Computed values

r²SCAN predicts that an O atom (bonded to 2 In and 2 Ga; 3.97 Å from the defect) at an O vacancy (charge +2; the missing O was bonded to 1 In and 2 Ga; nearest metals Ga at 1.7 Å, Ga at 2.3 Å, In at 2.5 Å, Ga at 3.0 Å and Ga at 3.2 Å) in amorphous In-Ga-O with In:Ga = 1:5 (remark: such values missed their lab check; a learned potential made the glass; the sign means little, as η is near 1) has a ¹⁷O C_Q of 2.04 MHz and a quadrupolar asymmetry parameter ηQ of 0.97.
r2SCAN with semicore states predicts that an O atom (bonded to 4 In at 2.08 to 2.47 Å) in amorphous In-Zn-O with In:Zn = 5:1 (quenched, defect-free, sample ID 6) (remark: such values missed their lab check; a learned potential made the glass) has a ¹⁷O C_Q of -3.32 MHz.
LAK on r2SCAN geometries gives an O atom (bonded to 3 In at 2.08 to 2.13 Å) in amorphous In-Zn-O with In:Zn = 1:1 (quenched, defect-free, sample ID 6) (remark: such values missed their lab check; a learned potential made the glass) a ¹⁷O C_Q of 4.88 MHz.
LAK on r2SCAN geometries gives an O atom (bonded to 2 In and 1 Ga; 2.82 Å from the defect) at an O vacancy holding one H (charge +1; as H on metal; the missing O was bonded to 2 In and 2 Ga; nearest metals Ga at 1.8 Å, Ga at 2.1 Å, In at 2.5 Å, In at 2.6 Å and In at 3.6 Å) in amorphous In-Ga-Zn oxide (In:Ga:Zn = 3:2:1) (remark: such values missed their lab check; a learned potential made the glass) a ¹⁷O C_Q of 5.78 MHz.
LAK on r2SCAN geometries gives an O atom (bonded to 2 Ga and 2 Zn at 1.85 to 2.11 Å) in amorphous Ga-Zn oxide (Ga:Zn = 2:1) (defect-free, quenched sample 7) (remark: such values missed their lab check; a learned potential made the glass) a ¹⁷O C_Q of 2.97 MHz.
LAK on r2SCAN geometries gives an O atom (bonded to 1 In and 2 Ga; 3.28 Å from the defect) at an O vacancy holding one H (charge -1; as H on metal; the missing O was bonded to 3 Ga; nearest metals Ga at 1.6 Å, Ga at 1.7 Å, Ga at 2.1 Å, Ga at 3.4 Å and Ga at 3.5 Å) in In-Ga-Zn oxide (amorphous, 1:4:1 metal atomic ratio) (remark: such values missed their lab check; a learned potential made the glass; metals trap two of the electrons, and in HSE06 such forms are almost never as stable as charge +1) a ¹⁷O C_Q of 4.96 MHz.
LAK on r2SCAN geometries gives an O atom (bonded to 3 In; 2.86 Å from the defect) at an O vacancy (charge 0; the missing O was bonded to 1 In and 2 Ga; nearest metals In at 1.6 Å, Ga at 1.8 Å, Ga at 2.1 Å, In at 2.9 Å and In at 3.6 Å) in In-Ga-Zn oxide (amorphous, 2:3:1 metal atomic ratio) (remark: such values missed their lab check; a learned potential made the glass) a ¹⁷O C_Q of 5.39 MHz.
r²SCAN predicts that an O atom (bonded to 3 Ga; 3.22 Å from the defect) at interstitial H (charge -1; as a hydroxyl; nearest metals Ga at 2.4 Å, Ga at 2.5 Å, Ga at 2.6 Å, Ga at 2.6 Å and Ga at 2.9 Å) in amorphous Ga2O3 (remark: such values missed their lab check; a learned potential made the glass; metals trap two of the electrons; includes a lasting rearrangement of the glass) has a ¹⁷O C_Q of 5.41 MHz and a quadrupolar asymmetry parameter ηQ of 0.31.
LAK on r2SCAN geometries gives an O atom (bonded to 1 Ga and 2 Zn; 3.66 Å from the defect) at an O vacancy (charge 0; the missing O was bonded to 2 Ga and 1 Zn; nearest metals Zn at 1.5 Å, Ga at 1.9 Å, Ga at 2.4 Å, Zn at 3.2 Å and Zn at 3.4 Å) in amorphous Ga-Zn-O with Ga:Zn = 1:2 (remark: such values missed their lab check; a learned potential made the glass) a ¹⁷O C_Q of 4.96 MHz.
LAK on r2SCAN geometries predicts that an O atom (bonded to 1 Ga and 3 Zn; 2.89 Å from the defect) at interstitial H (charge -1; as a hydroxyl; nearest metals Zn at 2.5 Å, Zn at 2.7 Å, Zn at 2.8 Å, Zn at 2.8 Å and Ga at 3.0 Å) in amorphous In-Ga-Zn oxide (In:Ga:Zn = 1:1:4) (remark: such values missed their lab check; a learned potential made the glass; metals trap two of the electrons, and in HSE06 such forms are almost never as stable as charge +1) has a ¹⁷O C_Q of -2.20 MHz.
LAK on r2SCAN geometries predicts that an O atom (bonded to 4 Zn; 3.49 Å from the defect) at an O vacancy (charge 0; the missing O was bonded to 1 In and 3 Zn; nearest metals Zn at 1.7 Å, In at 2.4 Å, Zn at 2.4 Å, Zn at 2.7 Å and Zn at 3.0 Å) in amorphous In-Zn oxide (In:Zn = 1:2) (remark: such values missed their lab check; a learned potential made the glass) has a ¹⁷O C_Q of -2.73 MHz.
r²SCAN gives an O atom (bonded to 4 In; 2.93 Å from the defect) at an O vacancy (charge 0; the missing O was bonded to 3 In and 1 Zn; nearest metals In at 1.7 Å, In at 2.2 Å, Zn at 2.3 Å, In at 2.7 Å and Zn at 3.4 Å) in amorphous In-Zn-O with In:Zn = 2:1 (remark: such values missed their lab check; a learned potential made the glass; it may ionize in a larger cell) a ¹⁷O C_Q of 3.18 MHz and a quadrupolar asymmetry parameter ηQ of 0.45.
HSE06 on r2SCAN geometries predicts that an O atom (bonded to 1 In, 1 Ga and 1 Zn; 2.98 Å from the defect) at an O vacancy with one H 2.1 Å away (charge -1; as H on metal; the missing O was bonded to 1 Ga and 3 Zn; the metals nearest to the vacant site are Ga at 1.5 Å, Zn at 1.7 Å, Zn at 1.8 Å, Zn at 2.0 Å and Zn at 3.3 Å) in amorphous In-Ga-Zn oxide (In:Ga:Zn = 1:1:2) (remark: such values missed their lab check; a learned potential made the glass; it may ionize in a larger cell; metals trap two of the electrons, and in HSE06 such forms are almost never as stable as charge +1) has a ¹⁷O C_Q of 4.66 MHz.
LAK on r2SCAN geometries gives an O atom (bonded to 3 In at 2.06 to 2.14 Å) in amorphous In-Ga-O with In:Ga = 3:1 (quenched, defect-free, sample ID 7) (remark: such values missed their lab check; a learned potential made the glass) a ¹⁷O C_Q of 4.14 MHz.
LAK on r2SCAN geometries gives an O atom (bonded to 1 Ga and 2 Zn; 2.76 Å from the defect) at an O vacancy holding one H (charge -1; as H on metal; the missing O was bonded to 1 In, 1 Ga and 1 Zn; nearest metals Zn at 1.7 Å, Ga at 1.9 Å, In at 2.6 Å, Ga at 3.0 Å and Ga at 3.4 Å) in In-Ga-Zn oxide (amorphous, 1:2:1 metal atomic ratio) (remark: such values missed their lab check; a learned potential made the glass; it may ionize in a larger cell; metals trap two of the electrons, and in HSE06 such forms are almost never as stable as charge +1) a ¹⁷O C_Q of 5.11 MHz.
r2SCAN with semicore states predicts that an O atom (bonded to 1 In and 2 Ga at 1.86 to 2.20 Å) in amorphous In-Ga oxide (In:Ga = 1:2) (defect-free, quenched sample 8) (remark: such values missed their lab check; a learned potential made the glass) has a ¹⁷O C_Q of 2.90 MHz.